Calculated properties

Crystal; Space group; System; Theory; Remark; ΔEf [eV atom⁻¹]
ZrHfS₄; Pc, #7; -; SCAN; doubtful: it includes the strain energy of another functional's geometry; -1.7
Pb₆SSe₅; C2/m, #12; -; r²SCAN+rVV10; doubtful: it includes the strain energy of another functional's geometry; -0.7
Zn₄S₂SeTe; P1, #1; P1-ordered, unlike-pair fraction 58%; r2SCAN; doubtful: it includes the strain energy of another functional's geometry; -0.8
InLaSrO₄; I4mm, #107; -; PBEsol; -; -2.6
InGa₂N₃; C2/m, #12; -; LDA; doubtful: it includes the strain energy of another functional's geometry; -0.2
Pb₃BiK₂; R3̄m, #166; -; PBE; doubtful: it includes the strain energy of another functional's geometry; -0.2
TaNbP2; Pc; Pc order with 38% unlike pairs; PBEsol; -; -1.1
AlAgPtCo; F4̄3m, #216; -; PBEsol; -; -0.2
Ta₃SbO₁₀; P4mm, #99; -; PBEsol; -; -2.3
LiAsBr₄; C2/m, #12; -; PBE+D3; doubtful: it includes the strain energy of another functional's geometry; -1.0
SnPbO₃; R32, #155; -; MACE-MPA-0 (machine-learned potential); -; -1.5
NbTaAl₂O₈; P2, #3; -; TPSS; doubtful: it includes the strain energy of another functional's geometry; -2.9
NbScPb₂O₆; Pmm2, #25; -; LDA; -; -2.6
TiZrSr₂O₆; P4/mmm, #123; -; LDA; -; -3.6
Mo₃Zr₃C₂N₄; P3m1, #156; -; LDA; -; -0.9
Co3Pd; C2/m; spins ferromagnetic; PBEsol; -; 0.1
Co₃RuNb₂; P6₃/mmc, #194; -; PET-OMat-S (machine-learned potential); -; -0.2
MnZnAs; P4/nmm, #129; -; PBE; doubtful: it includes the strain energy of another functional's geometry; 0.1
LaBiAl2O6; I-42m; -; r2SCAN; -; -2.9
SiGe; R3m; -; PET-OMat-S (machine-learned potential); -; 0.0
InAl₃N₄; Pm3̄m, #221; -; WC; doubtful: it includes the strain energy of another functional's geometry; -0.7
Pt₄Ge₃Si₃; Pm, #6; -; LDA; doubtful: it includes the strain energy of another functional's geometry; -0.5
GaInY₂Se₆; P6̄m2, #187; -; LDA; -; -1.1
ZnNi₂Ti; Pmmm, #47; -; PET-OMat-S (machine-learned potential); -; -0.4
Pb4GeSn3; P2; -; LDA; -; 0.2
SnMgSSe; R3m, #160; -; rSCAN; doubtful: it includes the strain energy of another functional's geometry; -0.9
YInSiMoS₈; I4̄m2, #119; -; PET-MAD-S 1.6 (machine-learned potential); -; -0.8
Sc3AlN4; C2/m; -; PBEsol; -; -1.8
V₃Ti₃C₂N₄; C2/m, #12; -; PET-OMat-S (machine-learned potential); -; -1.2
FeSmB₃O₇; Cmme, #67; -; PBE+U; -; -2.9
PbAg₂SbI; P3m1, #156; -; rev-vdW-DF2; -; -0.1
GaMg₂K; F4̄3m, #216; -; rVV10; -; 0.1